Computed values

Compound & Space group & Method & Energy above the convex hull [meV per atom] & Atomization energy per atom [eV/atom] & D$_{calc}$ [g/cm³] \\
\hline
BrF$_{3}$ & Cmc2$_{1}$, no. 36 & r2SCAN+rVV10 & 0.0 & 1.99 & 3.81 \\